Computed values

[PBEsol+DMFT] SrRuFeP2 (I-4m2): largest lasting moment of a d shell in the paramagnet = 0.227 μB, largest instantaneous moment of a d shell = 1.720 μB, mass enhancement of the quasiparticles = 1.280
[PBEsol+DMFT] TaRh (Pmma): largest lasting moment of a d shell in the paramagnet = 0.048 μB, largest instantaneous moment of a d shell = 1.256 μB, mass enhancement of the quasiparticles = 1.034